Relaxed structures from a DFT study of Si2Cl6 adsorbed on Si-terminated CoSi2(111) precovered with 2.7 (EtCp) per nm²

They can include metastable forms and reference structures, such as a clean host or a free molecule. Learned potentials proposed many of the starting structures, and made any amorphous part.

A slab (C28Cl6Co48H36Si98), relaxed in rev-vdW-DF2 with the first 72 atoms held:
216
Lattice="13.1029 0 0 -6.5515 11.3475 0 0 0 32.5" pbc="T T F"
Si 4.368 0 6
Si 10.919 0 6
Si 1.092 1.891 6
Si 7.643 1.891 6
Si -2.184 3.783 6
Si 4.368 3.783 6
Si 1.092 5.674 6
Si 7.643 5.674 6
Si -2.184 7.565 6
Si 4.368 7.565 6
Si -5.46 9.456 6
Si 1.092 9.456 6
Co 2.184 0 6.772
Co 8.735 0 6.772
Co -1.092 1.891 6.772
Co 5.46 1.891 6.772
Co 2.184 3.783 6.772
Co 8.735 3.783 6.772
Co -1.092 5.674 6.772
Co 5.459 5.674 6.772
Co -4.368 7.565 6.772
Co 2.184 7.565 6.772
Co -1.092 9.456 6.772
Co 5.459 9.456 6.772
Si 0 0 7.544
Si 6.551 0 7.544
Si 3.276 1.891 7.544
Si 9.827 1.891 7.544
Si 0 3.783 7.544
Si 6.551 3.783 7.544
Si -3.276 5.674 7.544
Si 3.276 5.674 7.544
Si 0 7.565 7.544
Si 6.551 7.565 7.544
Si -3.276 9.456 7.544
Si 3.276 9.456 7.544
Si 2.184 0 9.088
Si 8.735 0 9.088
Si -1.092 1.891 9.088
Si 5.46 1.891 9.088
Si 2.184 3.783 9.088
Si 8.735 3.783 9.088
Si -1.092 5.674 9.088
Si 5.459 5.674 9.088
Si -4.368 7.565 9.088
Si 2.184 7.565 9.088
Si -1.092 9.456 9.088
Si 5.459 9.456 9.088
Co 0 0 9.861
Co 6.551 0 9.861
Co 3.276 1.891 9.861
Co 9.827 1.891 9.861
Co 0 3.783 9.861
Co 6.551 3.783 9.861
Co -3.276 5.674 9.861
Co 3.276 5.674 9.861
Co 0 7.565 9.861
Co 6.551 7.565 9.861
Co -3.276 9.456 9.861
Co 3.276 9.456 9.861
Si 4.368 0 10.633
Si 10.919 0 10.633
Si 1.092 1.891 10.633
Si 7.643 1.891 10.633
Si -2.184 3.783 10.633
Si 4.368 3.783 10.633
Si 1.092 5.674 10.633
Si 7.643 5.674 10.633
Si -2.184 7.565 10.633
Si 4.368 7.565 10.633
Si -5.46 9.456 10.633
Si 1.092 9.456 10.633
Si 6.545 0.003 12.18
Si 13.08 0.003 12.186
Si 3.284 1.914 12.171
Si 9.831 1.892 12.17
Si -0.006 3.791 12.168
Si 6.57 3.76 12.181
Si 3.271 5.676 12.18
Si 9.803 5.676 12.185
Si 0.009 7.586 12.17
Si 6.555 7.567 12.17
Si 3.295 9.432 12.181
Si -3.283 9.466 12.167
Co 4.357 0.014 12.943
Co 1.097 1.899 12.934
Co 10.909 3.785 12.942
Co 1.084 5.687 12.942
Co -2.179 7.572 12.931
Co 7.634 9.46 12.944
Co 7.666 1.864 12.961
Co 4.394 3.813 12.956
Co 7.606 5.668 12.973
Co 4.391 7.537 12.963
Co 1.119 9.485 12.954
Co 4.331 11.341 12.97
Si 2.177 0.008 13.7
Si -1.091 1.897 13.658
Si 5.465 1.895 13.676
Si 2.184 3.792 13.658
Si 8.736 3.781 13.697
Si -1.097 5.681 13.693
Si -4.366 7.572 13.657
Si 2.189 7.568 13.678
Si -1.092 9.466 13.65
Si 5.46 9.454 13.698
Si 8.737 0.005 13.808
Si 5.461 5.678 13.812
Si 4.287 0.003 15.261
Si 10.862 0.027 15.289
Si 1.129 1.883 15.259
Si 7.701 1.86 15.27
Si -2.155 3.809 15.257
Si 4.401 3.817 15.27
Si 1.015 5.674 15.26
Si 7.583 5.703 15.292
Si 4.425 7.531 15.272
Si -2.146 7.558 15.254
Si -5.43 9.485 15.261
Si 1.128 9.487 15.266
Co -1.069 1.907 15.922
Co 5.48 1.906 15.947
Co 2.21 3.768 15.924
Co -4.343 7.581 15.921
Co 2.205 7.577 15.95
Co -1.064 9.444 15.912
Co 8.729 3.791 15.984
Co 5.454 9.462 15.985
Co 2.141 0.011 16.073
Co -1.135 5.683 16.058
Co 8.724 0.027 16.323
Co 5.447 5.703 16.334
Si 13.047 0.014 16.571
Si 6.575 3.735 16.624
Si 3.138 5.662 16.571
Si 9.777 5.688 16.566
Si 3.299 9.408 16.625
Si -0.135 11.338 16.556
Si 0.059 3.75 16.739
Si 0.053 7.611 16.749
Si -3.212 9.422 16.735
Si 3.332 1.937 16.759
Si 9.92 2.006 16.781
Si 6.647 7.679 16.784
C -1.197 5.693 18.131
C 2.122 0.013 18.151
C 8.578 0.789 18.281
C 5.313 6.479 18.298
H 7.568 1.177 18.431
H 4.306 6.879 18.441
C -0.363 4.462 18.527
C 5.662 5.093 18.518
C -3.587 10.13 18.53
C 2.388 10.751 18.498
C 2.939 1.244 18.57
H -2.178 5.676 18.636
C -0.381 6.924 18.552
C 9.739 1.633 18.726
H 4.897 4.33 18.692
C 6.485 7.313 18.734
H 1.627 9.986 18.675
H -5.409 11.339 18.656
H 2.374 2.023 19.114
H -0.935 3.689 19.064
H -0.953 7.708 19.08
H -4.145 9.36 19.088
H -0.463 1.502 19.193
H 5.642 2.152 19.159
C 6.948 5.088 19.211
H -3.711 7.154 19.189
H 2.312 7.822 19.173
C 3.67 10.759 19.201
C 4.112 0.701 19.308
C 10.689 0.69 19.34
H 9.529 2.574 19.251
C 0.783 5.023 19.281
C 0.774 6.38 19.317
C 7.431 6.363 19.344
H 6.291 8.261 19.253
C -2.421 10.692 19.256
H 7.456 4.182 19.543
H 4.186 9.857 19.533
H 1.552 4.394 19.738
H -1.638 10.064 19.689
C 11.966 1.117 19.986
C 5.105 1.606 19.964
C 8.716 6.776 19.984
C 1.764 7.286 19.976
H 9.662 4.814 20.143
H 6.363 10.505 20.15
H 6.69 0.153 20.361
H 3.364 5.854 20.387
H 4.555 2.389 20.521
H 1.212 8.075 20.523
H 11.763 1.986 20.64
H 8.524 7.648 20.637
C 12.671 0.025 20.784
C 9.41 5.675 20.783
C 6.107 0.921 20.891
C 2.753 6.602 20.916
H 0.511 0.399 21.208
H -2.757 6.043 21.229
H 6.82 1.651 21.304
H 3.439 7.338 21.36
H 8.763 5.31 21.595
H 5.488 11.015 21.611
H 5.596 0.431 21.734
H 2.231 6.088 21.736
Cl -3.634 10.162 22.347
Cl 6.146 7.867 22.516
Si 7.237 8.072 24.238
Si -4.588 10.033 24.155
Cl 0.744 0.314 24.405
Cl 8.497 6.468 24.433
Cl -3.204 9.992 25.665
Cl 5.971 8.143 25.847

A slab (C28Cl6Co48H36Si98), relaxed in rev-vdW-DF2 with the first 72 atoms held:
216
Lattice="13.1029 0 0 -6.5515 11.3475 0 0 0 32.5" pbc="T T F"
Si 4.368 0 6
Si 10.919 0 6
Si 1.092 1.891 6
Si 7.643 1.891 6
Si -2.184 3.783 6
Si 4.368 3.783 6
Si 1.092 5.674 6
Si 7.643 5.674 6
Si -2.184 7.565 6
Si 4.368 7.565 6
Si -5.46 9.456 6
Si 1.092 9.456 6
Co 2.184 0 6.772
Co 8.735 0 6.772
Co -1.092 1.891 6.772
Co 5.46 1.891 6.772
Co 2.184 3.783 6.772
Co 8.735 3.783 6.772
Co -1.092 5.674 6.772
Co 5.459 5.674 6.772
Co -4.368 7.565 6.772
Co 2.184 7.565 6.772
Co -1.092 9.456 6.772
Co 5.459 9.456 6.772
Si 0 0 7.544
Si 6.551 0 7.544
Si 3.276 1.891 7.544
Si 9.827 1.891 7.544
Si 0 3.783 7.544
Si 6.551 3.783 7.544
Si -3.276 5.674 7.544
Si 3.276 5.674 7.544
Si 0 7.565 7.544
Si 6.551 7.565 7.544
Si -3.276 9.456 7.544
Si 3.276 9.456 7.544
Si 2.184 0 9.088
Si 8.735 0 9.088
Si -1.092 1.891 9.088
Si 5.46 1.891 9.088
Si 2.184 3.783 9.088
Si 8.735 3.783 9.088
Si -1.092 5.674 9.088
Si 5.459 5.674 9.088
Si -4.368 7.565 9.088
Si 2.184 7.565 9.088
Si -1.092 9.456 9.088
Si 5.459 9.456 9.088
Co 0 0 9.861
Co 6.551 0 9.861
Co 3.276 1.891 9.861
Co 9.827 1.891 9.861
Co 0 3.783 9.861
Co 6.551 3.783 9.861
Co -3.276 5.674 9.861
Co 3.276 5.674 9.861
Co 0 7.565 9.861
Co 6.551 7.565 9.861
Co -3.276 9.456 9.861
Co 3.276 9.456 9.861
Si 4.368 0 10.633
Si 10.919 0 10.633
Si 1.092 1.891 10.633
Si 7.643 1.891 10.633
Si -2.184 3.783 10.633
Si 4.368 3.783 10.633
Si 1.092 5.674 10.633
Si 7.643 5.674 10.633
Si -2.184 7.565 10.633
Si 4.368 7.565 10.633
Si -5.46 9.456 10.633
Si 1.092 9.456 10.633
Si 6.53 0.003 12.179
Si 13.082 0.005 12.179
Si 3.286 1.91 12.17
Si 9.838 1.911 12.169
Si 0.012 3.768 12.175
Si 6.561 3.766 12.174
Si 3.256 5.678 12.179
Si 9.806 5.68 12.178
Si 0.012 7.586 12.17
Si 6.561 7.587 12.169
Si -3.264 9.443 12.174
Si 3.287 9.441 12.173
Co -2.172 3.81 12.948
Co -5.448 9.483 12.949
Co 4.336 0.005 12.955
Co 10.887 0.004 12.952
Co 1.114 1.869 12.954
Co 7.666 1.867 12.956
Co 4.378 3.807 12.951
Co 1.061 5.679 12.952
Co 7.608 5.681 12.95
Co -2.161 7.545 12.951
Co 4.391 7.543 12.953
Co 1.104 9.482 12.953
Si -1.089 1.897 13.66
Si 5.463 1.896 13.664
Si 2.181 3.789 13.675
Si 8.732 3.791 13.661
Si -4.363 7.572 13.658
Si 2.188 7.571 13.663
Si -1.092 9.463 13.678
Si 5.459 9.463 13.675
Si 2.186 0.005 13.779
Si 8.739 0.002 13.777
Si -1.088 5.681 13.774
Si 5.46 5.676 13.775
Si -2.154 3.826 15.248
Si 4.312 0.025 15.264
Si 10.865 0.021 15.257
Si 1.157 1.848 15.262
Si 7.71 1.843 15.263
Si 4.395 3.818 15.252
Si 1.041 5.704 15.259
Si 7.584 5.708 15.257
Si -2.113 7.53 15.254
Si 4.438 7.524 15.259
Si -5.425 9.495 15.25
Si 1.128 9.495 15.257
Co -1.066 1.914 15.927
Co 5.491 1.91 15.933
Co 8.732 3.787 15.934
Co -4.33 7.591 15.925
Co 2.223 7.589 15.931
Co 2.188 3.779 15.955
Co -1.08 9.456 15.959
Co 5.473 9.451 15.955
Co 2.181 0.015 16.3
Co 8.741 0.011 16.307
Co -1.087 5.7 16.285
Co 5.456 5.69 16.293
Si 9.713 5.679 16.539
Si 6.446 0.008 16.566
Si 12.986 0.008 16.556
Si 0.037 3.739 16.602
Si 6.588 3.736 16.601
Si 3.162 5.679 16.557
Si -3.228 9.411 16.616
Si 3.332 9.408 16.625
Si 9.904 2.015 16.742
Si 3.365 2.003 16.771
Si 0.1 7.681 16.77
Si 6.647 7.675 16.767
C 2.001 0.665 18.249
C 5.308 6.341 18.246
C -1.241 6.391 18.232
C 8.561 0.642 18.257
C -0.781 5.019 18.421
C 5.803 4.976 18.422
H -2.267 6.695 18.445
C -4.036 10.658 18.441
H 0.97 0.924 18.505
H 4.283 6.615 18.506
C 2.621 10.675 18.454
H 7.528 0.83 18.559
H -1.507 4.23 18.644
C 3.073 1.621 18.7
C 9.581 1.671 18.667
H 5.094 4.176 18.665
C -0.144 7.305 18.704
C 6.398 7.277 18.695
H -4.737 9.847 18.677
H 1.976 9.833 18.738
H -0.679 2.062 19.113
C 7.082 5.098 19.137
H 2.765 2.536 19.222
H 9.23 2.581 19.168
C 0.487 5.114 19.155
H -3.896 7.539 19.23
H -0.425 8.225 19.232
H 6.109 8.187 19.238
C -2.769 10.805 19.172
C 3.895 10.917 19.151
C 4.096 0.777 19.341
C 10.668 0.91 19.306
H 5.901 1.882 19.28
C 0.85 6.419 19.334
C 7.421 6.41 19.306
H 2.668 7.507 19.317
H 1.063 4.247 19.479
H 7.683 4.244 19.451
H -2.158 9.961 19.495
H 4.576 10.122 19.455
C 11.831 1.608 19.934
C 5.284 1.357 20.038
H 3.224 5.097 20.003
H 9.859 5.169 19.971
C 2.056 6.938 20.047
C 8.627 6.968 19.984
H -0.05 10.895 20.151
H 6.541 11.203 20.271
H 11.451 2.466 20.52
H 4.935 2.155 20.721
C 2.897 5.86 20.727
C 9.513 5.939 20.679
H 8.294 7.729 20.713
C 6.128 0.346 20.811
C -0.38 0.739 20.814
H 1.731 7.69 20.792
H -2.699 6.413 21.117
H 0.498 1.303 21.163
H 3.798 6.289 21.186
H 7.001 0.83 21.273
H 2.321 5.349 21.514
H 8.967 5.428 21.486
H -1.013 11.218 21.609
H 12.175 0.383 21.698
Cl 4.601 9.017 22.214
Cl -4.343 10.015 22.24
Cl 6.486 6.341 22.844
Si 5.885 8.16 23.563
Si -5.367 9.55 23.952
Cl -6.04 11.282 24.817
Cl -4.108 8.573 25.24
Cl 4.916 7.902 25.35

A slab (C28Cl6Co48H36Si98), relaxed in rev-vdW-DF2 with the first 72 atoms held:
216
Lattice="13.1029 0 0 -6.5515 11.3475 0 0 0 32.5" pbc="T T F"
Si 4.368 0 6
Si 10.919 0 6
Si 1.092 1.891 6
Si 7.643 1.891 6
Si -2.184 3.783 6
Si 4.368 3.783 6
Si 1.092 5.674 6
Si 7.643 5.674 6
Si -2.184 7.565 6
Si 4.368 7.565 6
Si -5.46 9.456 6
Si 1.092 9.456 6
Co 2.184 0 6.772
Co 8.735 0 6.772
Co -1.092 1.891 6.772
Co 5.46 1.891 6.772
Co 2.184 3.783 6.772
Co 8.735 3.783 6.772
Co -1.092 5.674 6.772
Co 5.459 5.674 6.772
Co -4.368 7.565 6.772
Co 2.184 7.565 6.772
Co -1.092 9.456 6.772
Co 5.459 9.456 6.772
Si 0 0 7.544
Si 6.551 0 7.544
Si 3.276 1.891 7.544
Si 9.827 1.891 7.544
Si 0 3.783 7.544
Si 6.551 3.783 7.544
Si -3.276 5.674 7.544
Si 3.276 5.674 7.544
Si 0 7.565 7.544
Si 6.551 7.565 7.544
Si -3.276 9.456 7.544
Si 3.276 9.456 7.544
Si 2.184 0 9.088
Si 8.735 0 9.088
Si -1.092 1.891 9.088
Si 5.46 1.891 9.088
Si 2.184 3.783 9.088
Si 8.735 3.783 9.088
Si -1.092 5.674 9.088
Si 5.459 5.674 9.088
Si -4.368 7.565 9.088
Si 2.184 7.565 9.088
Si -1.092 9.456 9.088
Si 5.459 9.456 9.088
Co 0 0 9.861
Co 6.551 0 9.861
Co 3.276 1.891 9.861
Co 9.827 1.891 9.861
Co 0 3.783 9.861
Co 6.551 3.783 9.861
Co -3.276 5.674 9.861
Co 3.276 5.674 9.861
Co 0 7.565 9.861
Co 6.551 7.565 9.861
Co -3.276 9.456 9.861
Co 3.276 9.456 9.861
Si 4.368 0 10.633
Si 10.919 0 10.633
Si 1.092 1.891 10.633
Si 7.643 1.891 10.633
Si -2.184 3.783 10.633
Si 4.368 3.783 10.633
Si 1.092 5.674 10.633
Si 7.643 5.674 10.633
Si -2.184 7.565 10.633
Si 4.368 7.565 10.633
Si -5.46 9.456 10.633
Si 1.092 9.456 10.633
Si 6.548 0.004 12.178
Si 13.083 0.001 12.183
Si 3.286 1.905 12.17
Si 9.84 1.91 12.173
Si -0.003 3.791 12.173
Si 6.559 3.757 12.177
Si 3.254 5.676 12.181
Si 9.803 5.684 12.181
Si 0.007 7.594 12.173
Si 6.551 7.57 12.165
Si -3.27 9.45 12.168
Si 3.297 9.441 12.178
Co 4.363 0.005 12.937
Co 1.097 1.898 12.915
Co 7.64 9.456 12.932
Co 10.89 0.004 12.968
Co 7.67 1.864 12.966
Co -2.18 3.816 12.958
Co 4.379 3.806 12.953
Co 1.056 5.689 12.959
Co 7.601 5.669 12.953
Co 4.387 7.539 12.954
Co -2.168 7.551 12.972
Co 1.118 9.486 12.955
Si 8.73 7.566 13.648
Si 2.183 0.004 13.684
Si -1.089 1.904 13.666
Si 5.462 1.893 13.673
Si 2.178 3.791 13.668
Si 8.73 3.789 13.669
Si 2.19 7.572 13.671
Si -1.087 9.467 13.667
Si 5.463 9.455 13.695
Si 8.746 0.005 13.802
Si -1.094 5.686 13.785
Si 5.453 5.674 13.785
Si 1.127 1.87 15.209
Si -5.427 9.488 15.244
Si 4.291 0.001 15.257
Si 10.869 0.017 15.286
Si 7.701 1.838 15.278
Si -2.158 3.818 15.257
Si 4.386 3.806 15.259
Si 1.039 5.702 15.265
Si 7.579 5.71 15.26
Si -2.117 7.545 15.297
Si 4.439 7.537 15.26
Si 1.141 9.499 15.264
Co -1.072 1.906 15.942
Co 5.476 1.904 15.945
Co 8.724 3.787 15.944
Co -4.332 7.587 15.905
Co 2.225 7.583 15.942
Co -1.058 9.453 15.933
Co 2.184 3.768 15.952
Co 5.471 9.46 15.983
Co 2.132 0.025 16.053
Co 8.738 0.014 16.348
Co -1.084 5.685 16.283
Co 5.454 5.698 16.289
Si 9.715 5.682 16.532
Si 6.429 0 16.575
Si 13.054 0.011 16.589
Si 0.04 3.726 16.616
Si 6.571 3.735 16.596
Si 3.157 5.666 16.554
Si 3.33 9.405 16.643
Si -3.22 9.434 16.726
Si 3.335 1.935 16.758
Si 9.9 2.015 16.758
Si 0.096 7.677 16.769
Si 6.656 7.677 16.782
C 2.022 0.041 18.123
C -1.236 6.355 18.237
C 5.335 6.389 18.245
C 8.557 0.721 18.305
C -0.754 4.989 18.415
C 5.733 4.996 18.419
H 7.519 0.973 18.54
H -2.265 6.636 18.469
H 4.322 6.737 18.456
C -3.717 10.137 18.507
C 2.556 10.744 18.531
H 1.048 0.042 18.649
C 2.867 1.254 18.553
H -1.47 4.194 18.65
H 4.977 4.232 18.626
C 9.618 1.712 18.696
C 6.475 7.248 18.718
C -0.151 7.283 18.702
H 1.896 9.904 18.773
H -4.316 9.361 19.01
H -0.56 1.897 19.068
H 2.308 2.05 19.075
C 7.009 5.024 19.143
C 0.519 5.101 19.142
H 5.572 2.079 19.215
H 9.307 2.643 19.187
H -0.441 8.199 19.233
C 3.848 10.934 19.199
C 3.994 0.678 19.339
C 10.687 0.919 19.324
C 7.437 6.31 19.321
C 0.861 6.411 19.323
H -3.812 7.327 19.305
H 2.664 7.523 19.298
H 6.239 8.168 19.271
C -2.584 10.669 19.301
H 7.543 4.129 19.462
H 1.111 4.242 19.457
H 4.497 10.113 19.504
H -1.839 10.022 19.771
C 11.899 1.567 19.911
H 9.806 4.905 19.917
C 5.003 1.554 20.011
H 3.242 5.112 19.977
C 8.672 6.761 20.026
C 2.064 6.944 20.03
H 6.545 0.06 20.424
H 11.59 2.498 20.422
H 6.452 11.094 20.411
H 4.47 2.355 20.56
C 9.494 5.647 20.668
C 2.921 5.875 20.703
H 8.386 7.505 20.792
H 1.733 7.691 20.779
C -0.4 0.7 20.874
C 5.967 0.835 20.952
H -2.699 6.048 21.139
H 3.825 6.31 21.148
H 0.519 1.214 21.193
H 6.688 1.542 21.391
H 8.914 5.119 21.441
H 2.358 5.363 21.499
H 5.426 0.345 21.776
H 12.117 0.46 21.773
Cl 4.575 8.989 22.248
Cl -4.358 9.905 22.253
Cl 6.451 6.29 22.834
Si 5.855 8.101 23.58
Si -5.392 9.483 23.97
Cl -6.061 11.235 24.798
Cl -4.15 8.525 25.289
Cl 4.886 7.822 25.363

A slab (C28Cl6Co48H36Si98), relaxed in rev-vdW-DF2 with the first 72 atoms held:
216
Lattice="13.1029 0 0 -6.5515 11.3475 0 0 0 32.5" pbc="T T F"
Si 4.368 0 6
Si 10.919 0 6
Si 1.092 1.891 6
Si 7.643 1.891 6
Si -2.184 3.783 6
Si 4.368 3.783 6
Si 1.092 5.674 6
Si 7.643 5.674 6
Si -2.184 7.565 6
Si 4.368 7.565 6
Si -5.46 9.456 6
Si 1.092 9.456 6
Co 2.184 0 6.772
Co 8.735 0 6.772
Co -1.092 1.891 6.772
Co 5.46 1.891 6.772
Co 2.184 3.783 6.772
Co 8.735 3.783 6.772
Co -1.092 5.674 6.772
Co 5.459 5.674 6.772
Co -4.368 7.565 6.772
Co 2.184 7.565 6.772
Co -1.092 9.456 6.772
Co 5.459 9.456 6.772
Si 0 0 7.544
Si 6.551 0 7.544
Si 3.276 1.891 7.544
Si 9.827 1.891 7.544
Si 0 3.783 7.544
Si 6.551 3.783 7.544
Si -3.276 5.674 7.544
Si 3.276 5.674 7.544
Si 0 7.565 7.544
Si 6.551 7.565 7.544
Si -3.276 9.456 7.544
Si 3.276 9.456 7.544
Si 2.184 0 9.088
Si 8.735 0 9.088
Si -1.092 1.891 9.088
Si 5.46 1.891 9.088
Si 2.184 3.783 9.088
Si 8.735 3.783 9.088
Si -1.092 5.674 9.088
Si 5.459 5.674 9.088
Si -4.368 7.565 9.088
Si 2.184 7.565 9.088
Si -1.092 9.456 9.088
Si 5.459 9.456 9.088
Co 0 0 9.861
Co 6.551 0 9.861
Co 3.276 1.891 9.861
Co 9.827 1.891 9.861
Co 0 3.783 9.861
Co 6.551 3.783 9.861
Co -3.276 5.674 9.861
Co 3.276 5.674 9.861
Co 0 7.565 9.861
Co 6.551 7.565 9.861
Co -3.276 9.456 9.861
Co 3.276 9.456 9.861
Si 4.368 0 10.633
Si 10.919 0 10.633
Si 1.092 1.891 10.633
Si 7.643 1.891 10.633
Si -2.184 3.783 10.633
Si 4.368 3.783 10.633
Si 1.092 5.674 10.633
Si 7.643 5.674 10.633
Si -2.184 7.565 10.633
Si 4.368 7.565 10.633
Si -5.46 9.456 10.633
Si 1.092 9.456 10.633
Si 6.53 0.005 12.179
Si 13.082 0.008 12.179
Si 3.286 1.913 12.17
Si 9.837 1.913 12.169
Si 0.011 3.77 12.175
Si 6.56 3.769 12.174
Si 3.255 5.68 12.179
Si 9.806 5.683 12.178
Si 0.011 7.588 12.171
Si 6.561 7.59 12.169
Si -3.264 9.445 12.174
Si 3.286 9.443 12.173
Co -2.173 3.812 12.948
Co -5.448 9.487 12.95
Co 4.335 0.007 12.956
Co 10.886 0.007 12.951
Co 1.114 1.871 12.954
Co 7.665 1.869 12.956
Co 4.377 3.81 12.952
Co 1.06 5.682 12.953
Co 7.607 5.684 12.95
Co -2.162 7.547 12.95
Co 4.39 7.545 12.954
Co 1.103 9.485 12.953
Si -1.09 1.9 13.659
Si 5.462 1.899 13.664
Si 2.18 3.792 13.675
Si 8.731 3.794 13.661
Si -4.364 7.575 13.659
Si 2.187 7.573 13.664
Si -1.093 9.466 13.678
Si 5.458 9.466 13.672
Si 2.186 0.009 13.78
Si 8.737 0.005 13.776
Si -1.09 5.684 13.775
Si 5.459 5.68 13.776
Si -2.156 3.83 15.248
Si 4.311 0.031 15.265
Si 10.862 0.028 15.256
Si 7.708 1.848 15.262
Si 1.155 1.853 15.261
Si 4.395 3.824 15.254
Si 1.038 5.709 15.261
Si 7.581 5.713 15.257
Si -2.116 7.536 15.254
Si 4.436 7.527 15.26
Si -5.427 9.502 15.251
Si 1.126 9.499 15.257
Co -1.068 1.92 15.926
Co 5.49 1.916 15.933
Co 8.731 3.792 15.933
Co -4.334 7.596 15.925
Co 2.221 7.593 15.932
Co 5.469 9.458 15.95
Co 2.186 3.785 15.955
Co -1.083 9.461 15.96
Co 2.181 0.023 16.304
Co 8.738 0.016 16.306
Co -1.092 5.704 16.286
Co 5.456 5.695 16.298
Si 9.709 5.685 16.539
Si 6.444 0.013 16.566
Si 12.984 0.013 16.554
Si 0.035 3.744 16.601
Si 6.589 3.742 16.605
Si 3.161 5.684 16.559
Si -3.231 9.416 16.616
Si 3.329 9.413 16.622
Si 9.902 2.021 16.74
Si 3.364 2.01 16.771
Si 0.097 7.685 16.771
Si 6.643 7.684 16.763
C 5.305 6.346 18.25
C -1.254 6.398 18.233
C 8.559 0.647 18.255
C 2.001 0.693 18.252
C -0.798 5.027 18.425
C 5.821 4.99 18.431
H -2.281 6.706 18.443
H 0.97 0.966 18.489
H 4.278 6.606 18.515
C -4.05 10.685 18.454
C 2.62 10.68 18.45
H 7.526 0.833 18.559
H -1.526 4.237 18.642
C 3.079 1.641 18.702
C 9.578 1.676 18.665
H 5.123 4.182 18.683
C -0.155 7.31 18.704
C 6.383 7.3 18.691
H 1.977 9.838 18.736
H -4.754 9.875 18.682
H -0.685 2.075 19.108
C 7.1 5.135 19.144
C 3.895 10.924 19.145
H 2.778 2.562 19.219
H 9.226 2.587 19.166
C 0.469 5.118 19.16
H -3.903 7.588 19.22
H -0.434 8.232 19.23
H 6.082 8.211 19.226
C -2.783 10.822 19.184
C 4.096 0.792 19.347
C 10.666 0.916 19.302
H 5.906 1.887 19.281
C 0.836 6.423 19.337
C 7.418 6.453 19.309
H 2.655 7.508 19.315
H 4.578 10.13 19.447
H 1.043 4.25 19.485
H 7.714 4.291 19.461
H -2.18 9.974 19.512
C 11.829 1.614 19.929
C 5.288 1.366 20.041
H 3.208 5.098 19.998
H 9.862 5.247 20.037
C 2.044 6.94 20.046
C 8.614 7.037 19.984
H -0.055 10.897 20.151
H 6.547 11.211 20.248
H 11.45 2.468 20.522
H 4.945 2.166 20.724
C 2.885 5.861 20.724
C 9.499 6.033 20.718
H 8.268 7.815 20.688
C 6.129 0.351 20.812
C -0.377 0.741 20.799
H 1.722 7.692 20.792
H 0.501 1.305 21.151
H 3.788 6.287 21.179
H -2.723 6.527 21.154
H 7.006 0.831 21.27
H 2.31 5.351 21.512
H 8.946 5.541 21.532
H -1.012 11.226 21.613
H 12.181 0.376 21.681
Cl 4.438 9.071 22.205
Cl -4.467 10.031 22.393
Cl 6.383 6.43 22.819
Si 5.699 8.207 23.571
Si 7.499 9.632 24.05
Cl 0.199 0.042 24.794
Cl 4.674 7.872 25.313
Cl -4.434 8.726 25.468
